DFT results

Cu2Te2S in C2/m, -3% equibiaxial strain in (001) by HSE06 => DOS within ~0.2 eV of E_F 0.296 states/eV per atom, strain-induced change in total energy 7.118 meV per atom, mean in-plane stress σ_∥ (positive = tensile) -1.625 GPa
CoPdNi4 in P3m1, +2.4% [11-20] uniaxial strain, lateral dimensions fixed by GGA-PBEsol => DOS within ~0.2 eV of E_F 1.448 states/eV per atom, spin polarization around the Fermi energy -74.99 %, maximum local spin moment 1.778 μ_B, strain-induced change in total energy 7.397 meV per atom, uniaxial stress (+ tensile, − compressive) 8.213 GPa